With r2SCAN molecular dynamics, we obtain for the recoil ejection of MgF from the surface of initially bare MgO(100), then modified (O replaced by 2 F: 0.7 per nm²) (kick along the outward normal to the group MgF as a whole with ligands that it shared with its neighbours, which has 4 Mg-O, 1 Mg-F and 1 F-Mg bonds to the surface and whose Mg lies 1.41 Å below the highest atom, 1.41 nm² cell at 0 K) (remark: not checked against measurements) an outward kinetic energy left to the MgF once it has escaped (estimated after a recoil of 11.98 eV) of 0.59 eV and an outward kinetic energy left to the MgF once it has escaped (estimated after a recoil of 13.12 eV) of 1.83 eV.